Calculated properties

Crystal	Case	Method	Remark	Stable charge across the gap of 4H-SiC [e]
near-interface C_Si in SiO₂/4H-SiC (polar faces)	0.9 Å into the amorphous SiO2 from interface 2, the C face, (000-1), of 4H-SiC against SiO2, at a site bonded to 1 C + 3 O	r2SCAN	one site in one model; shallow levels aren't counted	0.00